formula  symmetry  case  theory  remark  result
(Li, Si)-codoped w-AlN with Li on 2.08% and Si on 4.17% of cation sites  -  stress-free, Al45Si2LiN48 SQS supercell, one configuration  hybrid DFT (HSE06)  this method missed its lab check  calculated energy band gap (counting any defect levels) 4.8 eV
Ge dangling bond with two Ge and one O back bonds near the Ge(001)/GeO2 interface  -  0.9 Å into the Ge from interface 1, total charge -1, reaction: Ge-H + H in a bond of the channel → bare Ge + H2  r²SCAN + transition-state theory with a kT/h prefactor  one path at one site in one model; the bonds that change differ from those named; not checked against measurements  log10 of the ZPE-corrected forward rate constant in s⁻¹ at 125 °C 4.9; log10 of the ZPE-corrected forward rate constant in s⁻¹ at 400 °C 8.4; log10(k_rev/s⁻¹) with zero-point energy correction at 125 °C 0.2; log10(k_rev/s⁻¹) with zero-point energy correction at 400 °C 5.6
Ir3Ta  Pm-3m  slip by 1/2[1-10] on (111), between atomic planes 2.25 Å apart  RPBE on r²SCAN geometries  not checked against measurements  unstable stacking-fault energy, also relaxed sideways 1311 mJ/m²
In-doped wurtzite GaN with In on 8.33% of cation sites  -  (0001) film, -1% epitaxial strain, one Ga44In4N48 SQS supercell, single-domain state  DFT-PBEsol  not checked against measurements  elastic stiffness C11 344 GPa; elastic stiffness C12 140 GPa; elastic stiffness C13 98 GPa; elastic stiffness C33 382 GPa; elastic stiffness C44 85 GPa
gas-phase reaction MoI → Mo + I  -  -  CCSD(T)//PBE0-D3(BJ)  -  bond strength as the dissociation enthalpy at T = 298 K 249.7 kJ/mol
atomic H adsorbed on hydroxylated monoclinic ZrO2(-111), with 2.3 terminal OH, 2.3 bridging OH and 2.3 H2O per nm²  -  θ = 0.75 nm⁻²  r²SCAN+rVV10  -  Q_Bader(adsorbate), net 0.58 e; adsorption-induced change in vacuum level, ΔE_vac -0.11 eV; absolute value of the Hirshfeld magnetic moment on the adsorbate 0.04 μB
amorphous WO3 with 4.1 OH/nm² (model of the native oxide on W)  -  reaction O-H* + HfCl4 → O-HfCl3* + HCl at a full inhibitor layer of bis(dimethylamino)dimethylsilane (bound by SiMe2(NMe2)2 + 2 H* → SiC4H13N* + C2H7N; 2.0 per nm²), less one molecule per cell,, 1.46 nm² supercell  rev-vdW-DF2//r²SCAN+rVV10  not checked against measurements; an unconfirmed saddle; one patch of a glass that a learned potential made  transition-state level, with the zero of energy at the separated reactants -1.16 eV; ETS − EIS, with the adsorbed state as initial state (IS) 0.57 eV; change in transition-state energy due to the inhibitor (inhibited − uninhibited, most favorable site on each) -0.56 eV
amorphous InGaZnO_x (In/Ga/Zn molar ratio 2/1/1)  -  Zn atom (bonded to 4 O; 2.45 Å from the defect) at an O vacancy (charge +2; the missing O was bonded to 3 In and 1 Zn; nearest metals In at 2.4 Å, Zn at 2.5 Å, In at 2.6 Å, In at 2.6 Å and In at 3.4 Å)  DFT (r2SCAN)  not checked against measurements; a learned potential made the glass; without the cell's charged background, about 0.2 eV higher per unit of positive charge; with the core hole its sign may differ  initial-state Zn 1s core-level shift (CLS) from the mean Zn binding energy in the defect-free film 0.42 eV; Zn 1s binding energy shift in the initial-state approximation, relative to the same atom without the defect 0.20 eV
the reaction Co(CH2CHCH2)* → Co* + CH2CHCH2* on Si-terminated CoSi2(111) precovered with 16.1 Si per nm²  -  1.12 nm² cell  optB88-vdW//rev-vdW-DF2  this method puts whole depositions too far uphill  reaction energy for separately adsorbed reactants and products 0.34 eV
gaseous HfCl(OMe)  -  name: chloro(methoxo)hafnium  ωB97M-V//ωB97X-D3(BJ)  the spin-orbit correction may lower a closed shell slightly too much  Hf 6s character of the vertically ionized orbital 65 %; Hf 5d character of the vertically ionized orbital 30 %; r_rms (ionized orbital, vertical ionization) 1.8 Å
second intermediate in the aqueous cleavage of the Si-O bond of SiF2-O in the ring SiF2O(SiH2O)4 (a cluster model of SiO2) by water (helped by H3PO4)  -  3 further explicit waters, etchant at 1 mol/L, associative path; at this point: adduct  B3LYP-D4/C-PCM  -  length of the Si–O bond to the leaving group 1.895 Å
polar orthorhombic (Pca21) Hf0.5Zr0.5O2 with Ti on 6.25% of the cation sites  -  (111) film at +3% biaxial strain, one quasi-random Hf15Zr15Ti2O64 cell, uniform polarization reversal with the polar and spacer layers swapping roles  r²SCAN+rVV10  another path to the same state is lower  volume per cation at the transition state 35.61 Å3; calculated energy band gap (at the transition state) 3.8 eV
wurtzite AlN with charge-compensating vacancies on 2.08% of cation sites and 2.08% of N sites  -  no external stress, supercell composition Al47N47, one polar domain  DFT (r2SCAN)  -  piezoelectric stress constant e33 1.51 C/m2; piezoelectric stress constant e31 -0.60 C/m2; piezoelectric stress constant e15 -0.28 C/m2; substrate-clamped piezoelectric coefficient (e31,f) -1.04 C/m2
organosilicate glass (SiCOH) with CH2 as a quarter of its bridges (modelled as Si32C16O48H32)  -  one triplet O2 molecule  rev-vdW-DF2 on r²SCAN+rVV10 geometries  not checked against measurements; the glass is a bond-switching model; the search can miss sites where the gas takes an electron or reacts  median lowest-site insertion energy E_ins (5 cells, free-gas reference, negative = bound) -0.25 eV
gaseous InH2(NMe3)⁻  -  singlet, anion of: dihydrido(trimethylamine)indium  ωB97X-D3(BJ)  -  zero point energy (ZPE) 3.572 eV
gas-phase reaction Hf(CH3O)3Cp + cyclo[NHSiH2NHSiH2] → Hf(cyclo[NSiH2NHSiH2])(CH3O)3 + CpH  -  second reactant: a molecular model of a silazane ring of two Si; surface modeled: silicon nitride  ωB97M-V//ωB97X-D3(BJ)  -  Eckart tunnelling correction κ for the highest-energy TS at 100 °C 1.8; Eckart tunnelling correction κ for the highest-energy TS at 200 °C 1.4; Eckart tunnelling correction κ for the highest-energy TS at 300 °C 1.3; Eckart tunnelling correction κ for the highest-energy TS at 400 °C 1.2
amorphous Ga-Zn oxide (Ga:Zn = 2:1)  -  O atom (bonded to 2 Ga and 2 Zn at 1.90 to 2.19 Å), defect-free, quenched sample 1  r²SCAN with semicore states  such values missed their lab check; a learned potential made the glass  ¹⁷O quadrupolar coupling constant C_Q -3.72 MHz
amorphous InGaZnO_x (In/Ga/Zn molar ratio 1/3/6)  -  O atom (bonded to 1 Ga and 2 Zn; 3.06 Å from the defect) at an O vacancy holding one H (charge +1; as H on metal; the missing O was bonded to 1 In, 2 Ga and 1 Zn; nearest metals Ga at 1.8 Å, Zn at 1.9 Å, In at 2.6 Å, Ga at 2.9 Å and Ga at 3.3 Å)  DFT (r2SCAN)  not checked against measurements; a learned potential made the glass; includes a lasting rearrangement of the glass; without the cell's charged background, about 0.2 eV higher per unit of positive charge; with the core hole its sign may differ  initial-state O 1s core-level shift (CLS) from the mean O binding energy in the defect-free film 0.01 eV; O 1s binding energy shift in the initial-state approximation, relative to the same atom without the defect 0.02 eV
free-standing (011) slab of monoclinic (P21/c) Hf0.5Zr0.5O2 with 8 cation layers  -  alternating Hf and Zr planes, 1 O replaced by NH per 38 Å² cell on each surface  HSE06 on r²SCAN+rVV10 geometries  not checked against measurements  surface energy γ (mean of both faces, relative to the crystal and free NH3 and H2O at 0 K) 2.0 J/m²; ΔE vs. bulk m-phase (P21/c) and free NH3 and H2O at 0 K 575.1 meV per cation; ΔE_rxn of the bare slab with NH3, evolving H2O, per O exchanged for NH (negative if exothermic) 0.977 eV
low-density amorphous InGaZnO4 (5.24 g/cm³)  -  O atom (bonded to 1 In and 2 Ga; 3.80 Å from the defect) at an O vacancy holding one H (charge -1; as H on metal; the missing O was bonded to 2 Ga and 2 Zn; nearest metals Ga at 1.8 Å, Zn at 2.5 Å, Ga at 2.9 Å, In at 3.3 Å and Zn at 3.5 Å)  DFT (r2SCAN)  such values missed their lab check; a learned potential made the glass; it may ionize in a larger cell; metals trap two of the electrons, and in HSE06 such forms are almost never as stable as charge +1; includes a lasting rearrangement of the glass  ¹⁷O quadrupolar coupling constant C_Q 5.34 MHz; electric-field-gradient (EFG) asymmetry η 0.28
transition structure for the gas-phase addition of MoO2Br2 to the NHSiH2NHSiH2 ring to form MoO2(NHSiH2NHSiH2Br)Br  -  singlet path; second reactant: a molecular model of a silazane ring of two Si; surface modeled: silicon nitride  ωB97X-D3(BJ)  -  r_Mo–Br (breaking bond) 2.63 Å; breaking-bond Mo-Br MBO 0.65; r_Si–N (breaking bond) 1.99 Å; breaking-bond Si-N MBO 0.64; Mo-N distance (forming bond) 2.13 Å; Mayer bond index for the forming Mo-N bond 0.57
α-quartz SiO2  P3221  interstitial Zn, in the growth that favours it most, with chemical potentials relative to the elements of 0 eV for Zn  r²SCAN with HSE06 band edges  a lower state may be missing; an unsure finite-size correction; not checked against measurements  ΔEf(q = +2) with the Fermi energy at the VBM -5.20 eV; energy of defect formation with the Fermi level at the gap centre 2.59 eV
(Mg, Hf)-codoped w-AlN with Mg on 16.7% and Hf on 16.7% of cation sites  -  no applied stress, one quasirandom Al32Mg8Hf8N48 supercell, single-domain homogeneous reversal by way of the h-BN-type structure  DFT (LDA)  not checked against measurements  barrier height for polarization switching 70.7 meV per formula unit; reaction energy of polarization switching, E_final − E_initial, without dopant rearrangement -6.7 meV per formula unit; ferroelectric polarization Ps along c, half of the total reversal 2P_s 116.3 μC/cm2
monoclinic HfO2  P21/c  Vac_O-H_i complex, charge +1, on the O site with 3 Hf at 2.04 to 2.14 Å, atom: O with 4 Hf at 2.13 to 2.30 Å, 2.4 Å from the defect  PBEsol ΔSCF on r²SCAN geometries  such values missed their lab check; the H fills the vacancy  ΔEB(O 1s) relative to the same site in the perfect lattice 0.43 eV; ΔEB(O 1s) relative to the perfect-crystal O site average 0.66 eV
bare Ru(0001)  -  reaction HfCp(NMe2)3 → Hf(C5H5)(NMe2)2* + NMe2* (HfCp(NMe2)3 = (cyclopentadienyl)tris(dimethylamido)hafnium) at a full inhibitor layer of butanal (bound by butanal → C4H7O* + ½ H2; 3.8 per nm²), less one molecule per cell,, 1.57 nm² cell  optB88-vdW//r²SCAN+rVV10  not checked against measurements; the inhibitors move aside, over an unknown barrier  reaction energy with the products still adsorbed, referenced to the separated reactants -1.27 eV
CoCp2 adsorbed on Si(100)-(2×1), with one OH and one H on each dimer, and every OH on the same side of the row  -  molecular adsorption, coverage 0.85 nm⁻²  HSE06-D3//r²SCAN+rVV10  not checked against measurements; the gap nearly closes, so it's sensitive to the cell and method  binding energy to the surface (negative if bound) -0.64 eV
RuCl3⁻(g) → RuCl2(g) + Cl⁻(g)  -  -  ωB97M-V//ωB97X-D3(BJ)  not checked against measurements  dissociation energy at 0 K 2.57 eV
reaction of [Hf(OH)2(H2O)6]²⁺ with C2H2O4 in water to give [Hf(C2O4)(H2O)6]²⁺ and 2 H2O  -  ligand, in any protonation state: oxalate  ωB97M-V/SMD//B3LYP-D4 with 12 explicit outer waters plus a DLPNO-CCSD(T) correction found without them  not checked against measurements, and ωB97M-V/SMD's mean absolute error on binding constants is 1.8 log units  log10 equilibrium constant (25 °C) 14.4
the gas-phase dissociative electron attachment e⁻ + GaMe2(CH2tBu) → GaMe(CH2tBu) + CH3⁻  -  -  ωB97M-V//ωB97X-D3(BJ)  not checked against measurements  thermodynamic threshold (T = 0 K) 3.17 eV
reaction CH2NH(a) → CH2N(a) + H(a) on δ-Ni2Si(100), Ni termination, b < a < c axis convention  -  -  harmonic transition-state theory on RPBE//rev-vdW-DF2  -  log₁₀ of the forward rate constant kf (s⁻¹) at 200 °C 0.0; log₁₀ of the forward rate constant kf (s⁻¹) at 300 °C 2.3; log₁₀ of the forward rate constant kf (s⁻¹) at 400 °C 3.9; log₁₀(k_−1/s⁻¹), reverse step, per site with θ = 1 for each reacting adsorbate, T = 300 °C 1.9; log10 of the reactive sticking probability at 300 °C -8.9
cubic InAs  F-43m  Be_In, q = -1, without phonon-carrier scattering  HSE06 (partly with r²SCAN force constants) + T-matrix and Boltzmann transport  the same calculation in r2SCAN missed its lab check on dopants that give free carriers; the defect's scattering is probably a little low  kL (300 K, defect conc. 1e17 cm⁻³) 27.2 W/(m·K); kL (300 K, defect conc. 1e18 cm⁻³) 27.1 W/(m·K); lattice thermal conductivity κl (300 K, 1e19 defects/cm³) 25.8 W/(m·K); kph (300 K, defect conc. 1e20 cm⁻³) 18.9 W/(m·K); phonon heat conductivity for 1 × 10²¹ defects per cubic centimeter at 300 K 8.44 W/(m·K)
*SiF3 → *SiF2 + *F over Mo(321)  -  -  harmonic transition-state theory on optB88-vdW//rev-vdW-DF2  the same calculation in rev-vdW-DF2 missed its lab check on barriers  log₁₀ of the forward rate constant kf (s⁻¹) at 200 °C 10.9; log₁₀ of the forward rate constant kf (s⁻¹) at 300 °C 11.3; log₁₀ of the forward rate constant kf (s⁻¹) at 400 °C 11.6; log₁₀(k_−1/s⁻¹), reverse step, per site with θ = 1 for each reacting adsorbate, T = 300 °C 5.4